First-principles data

DFT (PBEsol) predicts that the (100) surface of V7W2Mo2 in C2/m (10.8 Å film) has a work function of 3.61 eV.

r2SCAN+D3(BJ) gives Sb substituting for P in TiP2O6F2 in P-3, No. 147 (1 in every 6 substituted) a lattice constant a of 5.116 Å, a mean distance from the doped site to its 4 nearest neighbours of 1.849 Å and a change in volume per atom of 4.311 %.